Calculated properties

Formula & Symmetry & Case & Method & Remark & Result \\
\hline
cubic Y$_2$O$_3$ & Ia-3 & oxygen self-interstitial (O$_{i}$), net spin 1 μB at charge -1 and 0 μB at charge -2 & DFT (r2SCAN) & one charge is never the lowest (negative U); the host also self-traps holes; such energies were too low in their lab check & optical ionization energy (vertical) for hole detrapping from charge -1 2.48 eV \\
h-BN & P6$_3$/mmc & hydrogen–boron defect pair (H$_{i}$–B$_{N}$), at the measured lattice, charge 0, Cs symmetry & DFT (PBEsol) & - & minimum H-B bond distance at the defect site 1.250 Å \\
2D Ga$_2$Te$_3$ monolayer of the α-In$_2$Se$_3$ structure type & - & lowest form kept from a search in a 1×2 cell, on the polar form's lattice, space group P1 & r2SCAN+rVV10 & not checked against measurements; the polar form is unstable; only roughly relaxed, and may have returned to the polar or another known form & magnitude of the electrostatic potential step across it 0.92 V; vertical centre-to-centre distance between the highest and lowest atoms 7.31 Å \\
monoclinic HfO$_2$ & P2$_1$/c & hydrogen–zirconium defect pair (H$_{i}$–Zr$_{Hf}$), charge 0, spin 1/2, about C1 symmetry, nucleus: Hf with 7 O at 2.05 to 2.25 Å, 3.34 Å from the atom with the most spin & r2SCAN on HSE06 geometries & this charge is never the stable one & Voronoi atomic spin population ρ 0.031 electrons \\
gas-phase dissociative ionization e⁻ + Zr(NMe2)3(OSiH3) → Zr(NMe2)3 + SiH3O⁺ (rearranged) + 2 e⁻ & - & - & PBE0-D3(BJ)//ωB97X-D3(BJ) & not checked against measurements & thermodynamic threshold energy at 0 K 11.96 eV \\
ordered Ga$_{0.5}$Al$_{0.5}$Sb & P-4m2 & substitutional bismuth on the gallium site (Bi$_{Ga}$), an ordered alloy & DD-RSH-CAM & spin-orbit coupling matters here, and is left out; a charge may not be stable & (2+/+) CTL above the VBM 0.13 eV; (2+/+) CTL below the CBM 1.03 eV \\
C solute atom at the [1-10]-axis Σ11 symmetric tilt CSL boundary on the (113) plane of fcc Au & - & most stable interstitial site, one solute atom per 0.71 nm² & DFT (r2SCAN) & this method missed its lab check & segregation energy with respect to the interstitial solute in bulk Au (negative if bound) -0.55 eV \\
substitutional In on an Si site near the amorphous SiO$_2$/amorphous InGaZnO$_4$ interface & - & 2.1 Å into the amorphous SiO2 from interface 2, at a site bonded to 4 O & HISS & one site in one model; shallow levels aren't counted; includes a wider rearrangement of the stack & stable charge state at the a-InGaZnO$_4$ VBM 1 e; stable charge state with the Fermi level at the conduction band minimum of a-InGaZnO$_4$ -1 e \\
Re on Ti's site in amorphous TiB2 & - & mean over sites & DFT (r2SCAN) & not checked against measurements; a learned potential made the glass; some hops differ from the host atom's; sites were chosen for an easy hop of the host's atom & vacancy binding energy, E$_b$, with a neighbouring Ti vacancy (positive if attractive) -0.03 eV; excess activation energy of vacancy-mediated hopping over Ti's own (hop barrier difference less vacancy binding) 0.65 eV \\
Si vacancy with added 3 H near the interface of nitrided SiO2 on 4H-SiC(11-20) & - & 2.2 Å into the 4H-SiC from interface 1 & DFT (r2SCAN) & one site in one model; the same calculation in HSE06 missed its lab check & E(0/-1) − E$_V$ in terms of the 4H-SiC valence band edge 1.24 eV \\
O interstitial in amorphous In-Zn-O (In:Zn = 1:3) & - & - & hybrid DFT (HSE06) & a learned potential made the glass; not checked against measurements; it may sooner change its charge at most sites; a lower hop is often missed & standard deviation over sites of the lowest single-hop barrier (charge 0, the O-O bond passes to another pair of O) 0.25 eV \\
gas-phase reaction of SiHCl$_3$ and Si(CH$_3$)$_3$(N(CH$_3$)$_2$) yielding SiCl$_3$N(CH$_3$)$_2$ and SiH(CH$_3$)$_3$ & - & - & PW6B95-D3(BJ)//ωB97X-D3(BJ) & not checked against measurements & enthalpy of activation at 298 K (singlet pathway, from separated reactants) 90.7 kJ/mol \\
TS3 structure on the Zr–O cleavage pathway of Zr(OH)F$_2$-OZr(OH)$_3$ (a molecular model of ZrO$_2$) reacting with HF in water & - & 3 further explicit waters, etchant at 1 mol/L, a path on which the metal first binds the new group; at this point: Zr-O breaks & ωB97M-V/SMD//B3LYP-D4 & - & bond order (Wiberg) of the Zr–O linkage to the departing fragment 0.05; q$_{IAO}$(central Zr) 1.88 e; IAO charge q(O) of the leaving atom -0.83 e \\
a-In–Ga–Zn–O with cation ratio In:Ga:Zn = 1:3:6 & - & O atom (bonded to 1 Ga and 3 Zn; 3.62 Å from the defect) at an O vacancy holding one H (charge -1; as H on metal; the missing O was bonded to 1 In, 1 Ga and 2 Zn; nearest metals Zn at 1.6 Å, Zn at 1.8 Å, Ga at 2.2 Å, In at 2.3 Å and Zn at 2.6 Å) & HSE06 on r2SCAN geometries & such values missed their lab check; a learned potential made the glass; it may ionize in a larger cell; metals trap two of the electrons, and in HSE06 such forms are almost never as stable as charge +1 & C_Q (e²qQ/h) of ¹⁷O 1.90 MHz \\
a-In–Ga–Zn–O with cation ratio In:Ga:Zn = 1:1:4 & - & Zn atom (bonded to 4 O; 3.37 Å from the defect) at an O vacancy (charge +2; the missing O was bonded to 2 In and 2 Zn; nearest metals Zn at 2.2 Å, Zn at 2.2 Å, Ga at 2.7 Å, In at 2.8 Å and In at 2.9 Å) & DFT (r2SCAN) & such values missed their lab check; a learned potential made the glass & ⁶⁷Zn quadrupolar coupling constant C_Q 37.2 MHz; η$_Q$ 0.47 \\
monoclinic ZrO$_2$ & - & hydrogen–scandium defect pair (H$_{i}$–Sc$_{Zr}$), charge 0 & DFT (r2SCAN) & such values missed their lab check, which had only other elements & ΔE$_B$(Zr 3d) w.r.t. perfect bulk (initial-state approx., 1 atom, 2.9 Å from defect center) 0.07 eV; zirconium 3d initial-state core-level shift (CLS) in binding energy with respect to the pristine crystal, for the one atom with the lower value among 2 inequivalent types 3.3 Å from the center of the defect -0.05 eV; initial-state Zr 3d core-level shift (CLS, binding-energy scale) from pristine bulk for one atom in the shell 3.3 Å from the defect center, higher in value of the shell's 2 site classes 0.20 eV \\
amorphous In-Ga-Zn oxide (In:Ga:Zn = 10:1:1) & - & In atom (with a share of the trapped electrons; neighbours O at 2.17, 2.19, 2.20 and 2.39 Å; nearest metal In at 2.97 Å; 1.95 Å from the defect) at an O vacancy with one H 3.6 Å away (charge -1; as H on metal; the missing O was bonded to 3 In and 1 Zn; the metals nearest to the vacant site are In at 1.7 Å, In at 2.0 Å, In at 2.3 Å, In at 3.5 Å and In at 3.9 Å) & LAK on r2SCAN geometries & such values missed their lab check, which had only other elements; a learned potential made the glass; it may ionize in a larger cell; metals trap two of the electrons, and in HSE06 such forms are almost never as stable as charge +1 & quadrupole coupling constant C_Q of ¹¹⁵In -245 MHz; η$_Q$ 0.69 \\
bare Ir(111) substrate & - & ordered monolayer of the carboxylic acid C5H10O2 (R-COOH → RCOO* + ½ H2, R = butyl), 5.24 molecules per nm², 1 per cell & r2SCAN+rVV10 on rev-vdW-DF2 geometries & not checked against measurements; a thicker slab probably binds a little more strongly & ΔE$_{rxn}$ per molecule (vs uncoated surface + gas, negative if favourable) -1.20 eV \\
α-cristobalite SiO2(101) with 4.9 single silanols per nm² & - & band of the antisymmetric Si-O stretch of O bonded to La and two Si (one mode per cell) at the reacting site after the step La-O-H* + Hf(NMe2)4 → La-O-Hf(NMe2)3* + HNMe2 (earlier: LaCp3 binds at O-H and loses Cp as CpH, then H2O replaces the grafted group's Cp with OH, releasing CpH (twice)), 1.6 nm² cell & r2SCAN+rVV10 & such values missed their lab check in r2SCAN+rVV10; other bonds also changed, which the equation doesn't show; the product may have lower forms & ν̃_harm 1074 cm⁻¹; vibrational wavenumber in the harmonic approximation with hydrogen exchanged for deuterium 1074 cm⁻¹ \\
RuCl(CO)$_2$(a) → Ru(CO)$_2$(a) + Cl(a) on RuAl(110)-Al/Ru & - & - & r2SCAN+rVV10//rev-vdW-DF2 & the same calculation in rev-vdW-DF2 missed its lab check; the slab's lower magnetic state isn't used & activation barrier relative to the adsorbed reactant 0.44 eV \\
the reaction Ni(iPr-dad)2* → Ni(iPr-dad)* + iPr-dad* on Ni/Si-terminated NiSi(111) precovered with 2.6 H per nm² & - & 1.54 nm² cell, iPr-dad: 1,4-diisopropyl-1,4-diazabutadiene & optB88-vdW//rev-vdW-DF2 & the same calculation in rev-vdW-DF2 missed its lab check on clean surfaces' barriers; the layer rearranges into a higher form than its reference, and a lower one may exist; DFT didn't follow the whole path; the saddle is mainly another motion than the bond's breaking & activation barrier relative to the adsorbed reactant 1.01 eV \\
ZnO (P63mc) with Bi on 6.25% of the Zn sites (2.6×10²¹ cm⁻³) & - & periodic array of neutral dopants, at the undoped r2SCAN lattice, no spin-orbit coupling & HSE06 on r2SCAN geometries & not checked against measurements & Fermi-surface spectral weight of the unfolded band 53 %; Bi character of the band at the Fermi surface 17 %; percentage contribution of the replaced atom to the undoped band at the Fermi level 2.7 % \\
AlN & F-43m & cleavage on the (100) plane, with a stepped cut in a cell of 6.18 × 6.18 Å & DFT (r2SCAN) & not checked against measurements; may depend on the slab's thickness & relaxed W$_{sep}$ (two-surface total, lowest-energy r2SCAN geometry found) 7.96 J/m^2 \\
(2×1)-reconstructed Ge(100) surface with one Ge–SH and one Ge–H per dimer, all Ge–SH on the same side of the row & - & surface S atom (bonded to Ge, and to In of the adsorbate; accepting an H bond from S; 0.1 Å below the adsorbate-free surface's top heavy atom) beside the adsorbed product of the step S-H* + InMe3 → S-InMe2* + CH4, coverage 0.78 per nm² & r2SCAN on r2SCAN+rVV10 geometries & the product may have lower forms & Bader charge on S in the ground state -0.87 e; QTAIM charge of S in the presence of the core hole, including the hole's charge -0.55 e \\
a-In–Ga–Zn–O with cation ratio In:Ga:Zn = 5:1:6 & - & O atom (bonded to 2 In and 2 Zn at 1.96 to 2.29 Å), defect-free, quenched sample 6 & r2SCAN with semicore states & such values missed their lab check; a learned potential made the glass & C_Q (e²qQ/h) of ¹⁷O -2.30 MHz \\
the reaction PO* → O* + P* on Rh(100) & - & - & rev-vdW-DF2 & not checked against measurements & ΔE$_r$ (each adsorbed species calculated separately) 0.01 eV \\
non-crystalline GeO$_2$ & - & one H2O molecule, at one cell's bottleneck, in a ring of 11 Ge and 11 O atoms, centred 2.18 Å from the nearest atom of the undisturbed glass, closest contact H to O 1.89 Å, at the transition state & r2SCAN+rVV10 & a learned potential made the glass & net Bader charge on the molecule 0.01 e; internuclear distance of the longest bond in the molecule 0.972 Å; largest shift in position of a host atom 0.55 Å; glass strain energy 0.37 eV \\
Ag substituting for Cu at the Σ5 (310)[001] symmetric tilt grain boundary in θ-CuAl2 & - & 1.1 solute atoms per nm² & DFT (r2SCAN) & may include another fault beside the boundary & nearest-neighbor Ag-Cu distance (shortest) 2.46 Å; nearest-neighbor Ag-Al distance (shortest) 2.63 Å; Bader-analysis charge state of the silver solute (negative = electrons gained) -2.05 e; expansion normal to the boundary relative to the clean boundary 0.05 Å \\
surface reaction AlH(CH$_3$)$_2$(a) → AlH(CH$_3$)(a) + CH$_3$(a) on Al-terminated Al$_3$Ta(110) with I preadsorbed at 5.7 atoms nm⁻² & - & 1.4 nm² cell & rev-vdW-DF2 & this method missed its lab check on clean surfaces' barriers; the layer rearranges into a higher form than its reference, and a lower one may exist; only an estimate, as no saddle converged; it binds differently on the clean surface; further bonds break past the saddle & transition-state energy relative to that on the clean surface, both referenced to the gas phase 0.03 eV \\
B-Ta$_2$O$_5$ & - & substitutional tin on the tantalum site (Sn$_{Ta}$), in the growth that favours it most, with chemical potentials relative to the elements of -3.41 eV for Sn and -8.07 eV for Ta & r2SCAN with HSE06 band edges & not checked against measurements & formation energy (charge +1, Fermi level at VBM) 1.90 eV \\
gaseous VEt3(OH) & - & name: triethyl(hydroxo)vanadium & binary-encounter-Bethe (BEB) theory on G0W0 levels//ωB97X-D3(BJ) & not checked against measurements & k$_{iz}$ (Maxwellian, T$_e$ = 2 eV) 7.4e-16 m³/s; k$_{iz}$ (Maxwellian, T$_e$ = 3 eV) 5.6e-15 m³/s; k$_{iz}$ (Maxwellian, T$_e$ = 5 eV) 3.5e-14 m³/s; k$_{iz}$ (Maxwellian, T$_e$ = 10 eV) 1.8e-13 m³/s \\
rock salt Al0.67Sc0.33N with Hf on 8.33% of the cation sites and C on 8.33% of the anion sites & - & stress-free, one quasi-random Al28Sc16Hf4C4N44 cell & r2SCAN+rVV10 & not checked against measurements & a-axis length 4.281 Å \\